Computed values

- Ta4V6GeSi in P-3m1: PET-OMat-S (machine-learned potential) E_f -0.3 eV/atom
- tetragonal CuIn3Sb2Se2 in P-4m2, tetragonal: WC (remark: doubtful: it includes the strain energy of another functional's geometry) E_f -0.2 eV/atom
- orthorhombic B4P3As in Amm2, orthorhombic: SevenNet-l3i5 (machine-learned potential) E_f -0.3 eV/atom
- tetragonal TiMo2Al2 in P4/mbm, tetragonal: SevenNet-l3i5 (machine-learned potential) (remark: doubtful: it relaxed to a cell whose proportions differ from the given one's by over 8%) E_f -0.1 eV/atom
- trigonal V2Pt2Se5Te3 in P3m1, trigonal, moments aligned ferromagnetically: LDA (remark: doubtful: it includes the strain energy of another functional's geometry) E_f -0.4 eV/atom
- monoclinic Fe3Mn2Pt4Cu3 in P2/m, monoclinic: PBEsol E_f -0.1 eV/atom
- tetragonal Ca4Bi2O in I4/mmm, tetragonal: r²SCAN E_f -1.7 eV/atom
- trigonal PdCo2PtIn2 in P3m1, trigonal: PET-OMat-S (machine-learned potential) E_f 0.0 eV/atom